DFT results

crystal; symmetry; theory; result
monoclinic PaAg2LiS4; #10; r²SCAN with spin–orbit coupling; "valence spin splitting 0.00 meV; valence spin splitting coefficient α 0.00 eV Å; conduction spin splitting 0.00 meV; conduction spin splitting coefficient α 0.00 eV Å"
rhombohedral Mg2TeS; #160; r²SCAN+rVV10 shifted to the HSE06 gap; "refractive index at long wavelengths 2.16; electronic permittivity 4.68; refractive index at 589 nm 2.27; birefringence at long wavelengths 0.012; birefringence at 589 nm 0.011; onset of direct absorption at 1 per μm 3.42 eV"
Ba2P2Se6; P21/c; HSE06; "calculated least direct gap 3.23 eV; calculated band gap with spin-orbit coupling 3.11 eV"
triclinic C12H11Cl3N3Ru; #2; r²SCAN+rVV10; "electrons per atom (filled shells, Ru 4d) 6.5; band centre from the valence band top (filled shells, Ru 4d) -2.35 eV; electrons per atom (filled shells, C 2p) 2.6; band centre from the valence band top (filled shells, C 2p) -5.76 eV; electrons per atom (filled shells, N 2p) 3.4; band centre from the valence band top (filled shells, N 2p) -5.73 eV"
tetragonal RuMg3Er2; #123; r2SCAN; "states at the Fermi level per eV per atom of its element (Er 5d) 0.43; states at the Fermi level per eV per atom of its element (Ru 4d) 0.35"
rhombohedral Sc3PdO6; #148; r²SCAN shifted to the HSE06 gap; "refractive index at 589 nm (across c) 2.35; refractive index at 589 nm (along c) 2.38"
Ba6AsS4; Cmcm; r²SCAN+rVV10; "electrons per atom (filled shells, S 3p) 5.5; band centre from the Fermi level (filled shells, S 3p) -3.56 eV"
hexagonal CuLaSi; #187; r2SCAN; states at the Fermi level 0.51 per eV per atom
YScIr2; P4/mmm; r2SCAN; "interband ε2 (0.5 eV) 64; interband ε2 (0.75 eV) 66; interband ε2 (1 eV) 50; interband ε2 (1.25 eV) 32; interband ε2 (1.5 eV) 21; interband ε2 (2 eV) 11"
monoclinic GaLaP; #12; r²SCAN+rVV10; "states at the Fermi level per eV per atom of its element (La 5d) 0.30; states at the Fermi level per eV per atom of its element (La 4f) 0.062; states at the Fermi level per eV per atom of its element (Ga 4s) 0.055; states at the Fermi level per eV per atom of its element (Ga 4p) 0.27; states at the Fermi level per eV per atom of its element (P 3p) 0.065"
orthorhombic K2AuI5O15; #36; r2SCAN; "energy above hull 0.0 meV/atom; cohesive energy 2.94 eV/atom; density 4.87 g/cm³; formation energy with spin-orbit coupling -0.578 eV/atom"
rhombohedral InPd3Ba2; #166; r2SCAN; "states at the Fermi level per eV per atom of its element (Ba 5d) 0.70; states at the Fermi level per eV per atom of its element (Pd 4d) 0.27; states at the Fermi level per eV per atom of its element (In 5s) 0.079; states at the Fermi level per eV per atom of its element (In 5p) 0.84"
Sr3Te2O9; P63/mmc; r2SCAN; "electron mass (in the ab plane) 0.44 m_e; electron mass (along c) 0.50 m_e"
orthorhombic In4AuSr; #51; r2SCAN; resistivity times mean free path along worst axis 18.9 ×10⁻¹⁶ Ω m²
triclinic Pa5Sr5O18; #2; r2SCAN; "resistivity times mean free path along worst axis 437 ×10⁻¹⁶ Ω m²; spin polarisation of current -88 %"
rhombohedral AmFr8O6; #148; r²SCAN+rVV10; "mean Bader basin volume (Fr) 41.3 Å³; mean Bader basin volume (Am) 16.6 Å³; mean Bader basin volume (O) 16.7 Å³"